DFT results

We ran HSE06 on r²SCAN geometries on an O atom (bonded to 2 In and 1 Ga at 1.87 to 2.10 Å) in a-InGaZnO₄ model prepared by cooling at 270 K/ps (quenched sample no. 3, free of defects) (remark: such values missed their lab check; a learned potential made the glass) and found that its nuclear quadrupole coupling constant C_Q of ¹⁷O is 6.28 MHz.
When an O atom (bonded to 1 In and 2 Ga; 3.04 Å from the defect) at an O vacancy (charge 0; the missing O was bonded to 1 In and 2 Ga; nearest metals Ga at 1.6 Å, In at 1.6 Å, Ga at 2.7 Å, Ga at 3.0 Å and In at 3.2 Å) in a-InGaO (In:Ga = 1:1) is calculated with r2SCAN meta-GGA (remark: such values missed their lab check; a learned potential made the glass; the sign means little, as η is near 1), the nuclear quadrupole coupling constant C_Q of ¹⁷O is 3.49 MHz and the electric field gradient asymmetry parameter is 0.94.
When an O atom (bonded to 1 In, 1 Ga and 2 Zn; to 1 In, 1 Ga and 1 Zn without the defect; 2.96 Å from the defect) at interstitial H (charge -1; as H on metal; nearest metals Zn at 1.5 Å, Zn at 1.9 Å, Zn at 2.3 Å, In at 2.7 Å and Zn at 3.3 Å) in amorphous oxide with a metal composition of In:Ga:Zn = 2:1:2 is calculated with HSE06 on r²SCAN geometries (remark: such values missed their lab check; a learned potential made the glass; usually not the lowest form at this charge; includes a lasting rearrangement of the glass), the nuclear quadrupole coupling constant C_Q of ¹⁷O is 2.81 MHz.
When an O atom (bonded to 2 In and 2 Zn; 2.60 Å from the defect) at an O vacancy holding two H (charge 0; as two H on metals; the missing O was bonded to 4 In; nearest metals In at 2.3 Å, In at 2.6 Å, In at 2.6 Å, In at 2.8 Å and Zn at 3.0 Å) in a-InZnO (In:Zn = 1:2) is calculated with HSE06 on r²SCAN geometries (remark: such values missed their lab check; a learned potential made the glass; the sign means little, as η is near 1), the nuclear quadrupole coupling constant C_Q of ¹⁷O is -2.88 MHz.
When an O atom (bonded to 2 In and 2 Zn; 3.75 Å from the defect) at an O vacancy holding two H (charge +2; as one H on metal and a hydroxyl; the missing O was bonded to 4 In; nearest metals In at 1.9 Å, In at 2.2 Å, In at 2.3 Å, In at 2.3 Å and Zn at 3.5 Å) in a-InZnO (In:Zn = 1:1) is calculated with r2SCAN meta-GGA (remark: such values missed their lab check; a learned potential made the glass), the nuclear quadrupole coupling constant C_Q of ¹⁷O is 3.54 MHz and the electric field gradient asymmetry parameter is 0.59.
We ran r2SCAN meta-GGA on an O atom (bonded to 2 In and 1 Zn; 3.95 Å from the defect) at interstitial H (charge -1; as H on metal; nearest metals Ga at 1.5 Å, In at 2.3 Å, In at 2.9 Å, In at 3.1 Å and In at 3.3 Å) in amorphous oxide with a metal composition of In:Ga:Zn = 2:1:1 (remark: such values missed their lab check; a learned potential made the glass; usually not the lowest form at this charge; includes a lasting rearrangement of the glass) and found that its nuclear quadrupole coupling constant C_Q of ¹⁷O is -2.49 MHz and its electric field gradient asymmetry parameter is 0.87.
We ran HSE06 on r²SCAN geometries on an O atom (bonded to 1 Ga and 3 Zn; 2.81 Å from the defect) at an O vacancy holding one H (charge -1; as H on metal; the missing O was bonded to 2 Ga and 2 Zn; nearest metals Ga at 1.3 Å, Zn at 1.8 Å, Zn at 2.1 Å, Zn at 3.2 Å and Zn at 3.4 Å) in a-GaZnO (Ga:Zn = 1:1) (remark: such values missed their lab check; a learned potential made the glass; metals trap two of the electrons, and in HSE06 such forms are almost never as stable as charge +1) and found that its nuclear quadrupole coupling constant C_Q of ¹⁷O is 2.66 MHz.
We ran HSE06 on r²SCAN geometries on an O atom (bonded to 1 In, 1 Ga and 1 Zn at 1.85 to 2.15 Å) in amorphous oxide with a metal composition of In:Ga:Zn = 4:2:3 (quenched sample no. 6, free of defects) (remark: such values missed their lab check; a learned potential made the glass) and found that its nuclear quadrupole coupling constant C_Q of ¹⁷O is 3.99 MHz.
We ran HSE06 on r²SCAN geometries on an O atom (bonded to 4 In at 2.13 to 2.30 Å) in amorphous oxide with a metal composition of In:Ga:Zn = 5:1:3 (quenched sample no. 2, free of defects) (remark: such values missed their lab check; a learned potential made the glass) and found that its nuclear quadrupole coupling constant C_Q of ¹⁷O is -2.94 MHz.
We ran LAK on r²SCAN geometries on an O atom (bonded to 2 Ga and 1 Zn; 3.53 Å from the defect) at an O vacancy (charge +2; the missing O was bonded to 2 In and 2 Zn; nearest metals Zn at 2.2 Å, Zn at 2.7 Å, In at 2.9 Å, Ga at 3.1 Å and Ga at 3.1 Å) in amorphous In-Ga-Zn oxide (In:Ga:Zn = 3:1:1) (remark: such values missed their lab check; a learned potential made the glass) and found that its nuclear quadrupole coupling constant C_Q of ¹⁷O is 4.38 MHz.
When an O atom (bonded to 3 In and 1 Zn; to 2 In and 1 Zn without the defect; 3.42 Å from the defect) at interstitial H (charge -1; as a hydroxyl; nearest metals In at 2.5 Å, In at 2.8 Å, In at 2.8 Å, In at 3.1 Å and In at 3.4 Å) in a-InZnO (In:Zn = 2:1) is calculated with LAK on r²SCAN geometries (remark: such values missed their lab check; a learned potential made the glass; metals trap two of the electrons, and in HSE06 such forms are almost never as stable as charge +1; includes a lasting rearrangement of the glass), the nuclear quadrupole coupling constant C_Q of ¹⁷O is 2.52 MHz.
We ran r2SCAN meta-GGA on an O atom (bonded to 3 In and 1 Ga; 3.52 Å from the defect) at an O vacancy (charge 0; the missing O was bonded to 1 In and 2 Ga; nearest metals Ga at 2.0 Å, In at 2.0 Å, Ga at 2.7 Å, Ga at 3.2 Å and In at 3.5 Å) in a-InGaO (In:Ga = 3:1) (remark: such values missed their lab check; a learned potential made the glass) and found that its nuclear quadrupole coupling constant C_Q of ¹⁷O is -2.48 MHz and its electric field gradient asymmetry parameter is 0.85.
We ran r2SCAN meta-GGA on an O atom (bonded to 4 Ga; to 3 Ga without the defect; 2.31 Å from the defect) at an O vacancy holding one H (charge +1; as H on metal; the missing O was bonded to 3 Ga; nearest metals Ga at 1.8 Å, Ga at 2.0 Å, Ga at 2.3 Å, Ga at 3.1 Å and Ga at 3.2 Å) in a-Ga₂O₃ (remark: such values missed their lab check; a learned potential made the glass) and found that its nuclear quadrupole coupling constant C_Q of ¹⁷O is 3.36 MHz and its electric field gradient asymmetry parameter is 0.80.
When an O atom (bonded to 2 Ga and 1 Zn; 3.36 Å from the defect) at an O vacancy (charge 0; the missing O was bonded to 1 In and 1 Ga; nearest metals Ga at 1.6 Å, In at 1.7 Å, Ga at 2.8 Å, Zn at 3.0 Å and Ga at 3.7 Å) in amorphous oxide with a metal composition of In:Ga:Zn = 1:4:1 is calculated with HSE06 on r²SCAN geometries (remark: such values missed their lab check; a learned potential made the glass), the nuclear quadrupole coupling constant C_Q of ¹⁷O is 6.05 MHz.
When an O atom (bonded to 2 In and 2 Zn at 1.97 to 2.36 Å) in amorphous oxide with a metal composition of In:Ga:Zn = 2:1:3 (quenched sample no. 1, free of defects) is calculated with r2SCAN meta-GGA (remark: such values missed their lab check; a learned potential made the glass), the nuclear quadrupole coupling constant C_Q of ¹⁷O is 2.60 MHz and the electric field gradient asymmetry parameter is 0.66.
When an O atom (of a hydroxyl; neighbours Zn at 2.02 Å (which has 4 O), In at 2.25 Å (5 O), In at 2.40 Å (5 O); H at 0.992 Å; 0.99 Å from the defect) at interstitial H (charge +1; as a hydroxyl; nearest metals Zn at 2.5 Å, In at 2.6 Å, Ga at 2.6 Å, In at 2.7 Å and In at 3.0 Å) in amorphous In-Ga-Zn oxide (In:Ga:Zn = 4:1:1) is calculated with LAK on r²SCAN geometries (remark: such values missed their lab check; a learned potential made the glass), the nuclear quadrupole coupling constant C_Q of ¹⁷O is -4.64 MHz and the electric field gradient asymmetry parameter is 0.20.
When an O atom (of a hydroxyl; neighbours Ga at 1.84 Å (which has 4 O), Zn at 2.15 Å (4 O), In at 2.64 Å (5 O); H at 0.994 Å; 0.99 Å from the defect) at interstitial H (charge -1; as a hydroxyl; nearest metals Ga at 2.3 Å, Zn at 2.6 Å, Ga at 2.7 Å, Zn at 2.9 Å and Zn at 3.3 Å) in amorphous oxide with a metal composition of In:Ga:Zn = 1:3:2 is calculated with HSE06 on r²SCAN geometries (remark: such values missed their lab check; a learned potential made the glass; metals trap two of the electrons, and in HSE06 such forms are almost never as stable as charge +1), the nuclear quadrupole coupling constant C_Q of ¹⁷O is 6.87 MHz and the electric field gradient asymmetry parameter is 0.62.
We ran r2SCAN meta-GGA on an O atom (bonded to 3 In and 1 Zn at 2.05 to 2.16 Å) in a-InZnO (In:Zn = 5:1) (quenched sample no. 1, free of defects) (remark: such values missed their lab check; a learned potential made the glass) and found that its nuclear quadrupole coupling constant C_Q of ¹⁷O is -1.69 MHz and its electric field gradient asymmetry parameter is 0.34.
When an O atom (bonded to 1 Ga and 2 Zn; to 1 Ga and 3 Zn without the defect; 2.71 Å from the defect) at an O vacancy (charge +2; the missing O was bonded to 1 Ga and 2 Zn; nearest metals Zn at 1.9 Å, Zn at 2.1 Å, Ga at 2.6 Å, Ga at 3.1 Å and Zn at 3.2 Å) in amorphous oxide with a metal composition of In:Ga:Zn = 1:1:2 is calculated with LAK on r²SCAN geometries (remark: such values missed their lab check; a learned potential made the glass), the nuclear quadrupole coupling constant C_Q of ¹⁷O is -2.89 MHz.
When an O atom (bonded to 4 In at 2.15 to 2.33 Å) in amorphous oxide with a metal composition of In:Ga:Zn = 10:1:1 (quenched sample no. 4, free of defects) is calculated with r²SCAN with semicore states (remark: such values missed their lab check; a learned potential made the glass), the nuclear quadrupole coupling constant C_Q of ¹⁷O is -2.18 MHz.
We ran r2SCAN meta-GGA on an O atom (bonded to 3 Ga; 3.82 Å from the defect) at interstitial H (charge -1; as H on metal; nearest metals Ga at 1.6 Å, Ga at 2.6 Å, Ga at 3.1 Å, Ga at 3.2 Å and Ga at 3.3 Å) in a-InGaO (In:Ga = 1:5) (remark: such values missed their lab check; a learned potential made the glass; usually not the lowest form at this charge) and found that its nuclear quadrupole coupling constant C_Q of ¹⁷O is 6.00 MHz and its electric field gradient asymmetry parameter is 0.45.
When an O atom (bonded to 2 Ga and 1 Zn; 2.66 Å from the defect) at interstitial H (charge +1; as a hydroxyl; nearest metals Ga at 2.4 Å, Zn at 2.4 Å, Zn at 2.4 Å, Zn at 2.7 Å and Zn at 2.9 Å) in a-GaZnO (Ga:Zn = 1:2) is calculated with r2SCAN meta-GGA (remark: such values missed their lab check; a learned potential made the glass; includes a lasting rearrangement of the glass), the nuclear quadrupole coupling constant C_Q of ¹⁷O is 5.88 MHz and the electric field gradient asymmetry parameter is 0.74.
We ran LAK on r²SCAN geometries on an O atom (bonded to 2 In and 2 Zn; 3.22 Å from the defect) at an O vacancy holding one H (charge +1; as H on metal; the missing O was bonded to 1 In and 3 Zn; nearest metals Zn at 1.9 Å, In at 2.1 Å, Zn at 2.3 Å, Zn at 2.8 Å and Zn at 3.2 Å) in amorphous In-Zn oxide (In:Zn = 1:3) (remark: such values missed their lab check; a learned potential made the glass) and found that its nuclear quadrupole coupling constant C_Q of ¹⁷O is -2.67 MHz.
When an O atom (bonded to 3 In; 2.75 Å from the defect) at an O vacancy holding one H (charge +1; as H on metal; the missing O was bonded to 3 In; nearest metals In at 2.1 Å, In at 2.3 Å, In at 3.1 Å, In at 3.7 Å and In at 3.9 Å) in a-In₂O₃ is calculated with r2SCAN meta-GGA (remark: such values missed their lab check; a learned potential made the glass; includes a lasting rearrangement of the glass), the nuclear quadrupole coupling constant C_Q of ¹⁷O is 4.27 MHz and the electric field gradient asymmetry parameter is 0.58.